DFT results

Ag2Cr3Hf4Si3O24 (space group C2) / r2SCAN / volume 15.5 A^3/atom
tetragonal HfPRu (space group P4/nmm) / r2SCAN / density ρ 11.19 g/cc / E_hull (compound itself excluded from the hull) 172 meV per atom / cohesive energy per atom 6.37 eV atom⁻¹ / DOS at the Fermi level 0.62 per eV per atom
MgGa(BO3)(CO3) (space group R3) / r2SCAN+rVV10 / G 81 GPa / Young's modulus E 206 GPa
rhombohedral Al3LaO9Sr3 (space group R3c) / HSE06 / E_form -3.05 eV atom⁻¹
hexagonal KNdO2 (space group P63/mmc) / HSE06 (remark: 4f levels left out) / calculated direct band gap 5.26 eV
trigonal LiS2V (space group P31m) / r2SCAN+rVV10 / E_form -1.38 eV atom⁻¹
orthorhombic Er2HfS4Se (space group Pnma) / r2SCAN (remark: 4f levels left out) / calculated electronic band gap 1.40 eV
triclinic Bi3Ca2O12PaSr2 (space group P1) / HSE06 / net magnetic moment μ 0.00 μB/atom
tetragonal NbO20P4V3 (space group I4), temperature: 300 / Boltzmann equation in the hybrid HSE06 (remark: relaxed again to a c axis 10% longer than its try's) / orientationally averaged κ_ph at T = 300 K from the BTE with HSE06 force constants 3.00 W/m·K / avg. phonon linewidth/frequency (300 K, BTE, HSE06) 3.25 % / relative weight of the Wigner coherence term in κ_lat at 300 K (BTE with the HSE06 hybrid functional) 19.30 %
hexagonal SbSc2Te (space group P63/mmc), spin-orbit: if heavy / the Boltzmann equation for a metal (r2SCAN, scaled by Ziman's formula, with PBEsol's spin-orbit correction) / Ziman resistivity ρ_e-ph at T = 77 K (r²SCAN plus SOC correction, if any) 4.93 uOhm cm
triclinic BrF5Sr (space group P-1), (100) surface / r2SCAN / surface energy 0.19 J m⁻²
Fe8NiRh3 (space group P4/mmm) / r2SCAN / compression modulus 197 GPa